DFT results

According to DFT-r2SCAN, CASN (CaAlSiN$_{3}$) in P2$_{1}$, no. 4 has an effective mass of electrons at an angle of 8° to the crystallographic a axis of 0.77 m_0, a conduction-band effective mass along b of 0.93 m_0 and an effective electron mass at 8° to the ab-plane normal of 2.9 m_0.

According to r2SCAN+rVV10, KMgScCl$_{6}$ in P$\bar{3}$1c, no. 163 has an electron effective mass in the ab plane of 40 m_0.

At the DFT-r2SCAN level, K$_{2}$AgAuF$_{6}$ in I4/mmm, no. 139 shows an electron effective mass in the ab plane of 0.41 m_0.

At the DFT-r2SCAN level, Ca$_{4}$DyO(BO$_{3}$)$_{3}$ in Cm, no. 8 shows an electron m* at 6° relative to the c axis of 0.46 m_0, a conduction-band effective mass along b of 0.74 m_0 and an electron eff. mass (6° off the (100) normal) of 1.0 m_0.

According to DFT-r2SCAN, YTiF$_{7}$ in P2$_{1}$/c, no. 14 has a conduction-band effective mass along b of 11 m_0 and an electron m* at 3° relative to the c axis of 28 m_0.

At the DFT-r2SCAN level, Pr$_{2}$WN$_{4}$ in Fddd, no. 70 shows a m$_{e}$*[100] of 0.24 m_0, a conduction-band effective mass along b of 0.44 m_0 and an electron effective mass along the c axis of 0.53 m_0.

At the r2SCAN+rVV10 level, Na$_{2}$PmDyTe$_{4}$ in P2/m, no. 10 shows a conduction-band effective mass along b of 0.40 m_0, a m$_{e}$*[100] of 0.43 m_0 and an effective electron mass along c* of 0.63 m_0.

According to r2SCAN+rVV10, C$_{28}$H$_{26}$N$_{4}$O$_{6}$ in P$\bar{1}$, no. 2 has an effective mass of electrons at an angle of 2° to the crystallographic a axis of 1.5 m_0 and an effective electron mass at 4° to the ab-plane normal of 18 m_0.

At the r2SCAN+U level, NiPdUO$_{6}$ in P4$_{2}$nm, no. 102 shows an electron effective mass in the ab plane of 3.3 m_0 and an electron effective mass along the c axis of 30 m_0.

According to r2SCAN+rVV10, FrK$_{2}$Ag$_{3}$Sb$_{2}$ in R$\bar{3}$m, no. 166 has an electron effective mass in the ab plane of 0.22 m_0 and an electron effective mass along the c axis of 0.52 m_0.

According to DFT-r2SCAN, CsRbCl2F2 in I4mm has an electron effective mass in the ab plane of 6.0 m_0 and an electron effective mass along the c axis of 1.7 m_0.

According to r2SCAN+rVV10, tantalum pentafluoride (TaF$_{5}$) in C2/m, no. 12 has a conduction-band effective mass along b of 3.2 m_0, an effective mass of electrons at an angle of 17° to the crystallographic a axis of 3.2 m_0 and an effective electron mass at 17° to the ab-plane normal of 38 m_0.